With PBEsol, we obtain for NaPoSeS (space group F222, orthorhombic) a computed electronic band gap of 0.0 eV. Calculations on the (110) face of NiCuTe (space group F-43m, cubic) (6.1-Å-thick slab) with PBEsol yield a computed electronic band gap of 0.0 eV. With HISS, we obtain for the (11-20) face of GaAl3As3Sb (space group P3m1, trigonal) (6.1-Å-thick slab) a computed electronic band gap of 1.5 eV. Calculations on HfZr3Co4Ni4In4 (space group P-43m, cubic) with LDA yield a computed electronic band gap of 0.0 eV. With HSE06, we obtain for the (101) face of Ti2WGe2 (space group P4/mbm, tetragonal) (12.3-Å-thick slab) a computed electronic band gap of 0.0 eV. Calculations on the (10-10) face of NiZn2Al6 (space group P-62m, hexagonal) (17.9-Å-thick slab) with PBEsol yield a computed electronic band gap of 0.0 eV. Calculations on Cs2LiAgBr2Cl2 (space group Pmm2, orthorhombic) with M11 yield a computed electronic band gap of 8.6 eV. Calculations on Ta2NbO6 (space group P42/mnm, tetragonal) with HSE06 yield a computed electronic band gap of 0.0 eV.